Computed values

Calculations on rhombohedral Mg₂RuFeO₆ (space group R3, rhombohedral) (R3-type order, 77% pairs of dissimilar atoms) with PET-OMat-S (machine-learned potential) yield a volume of 10.6 Å³/atom.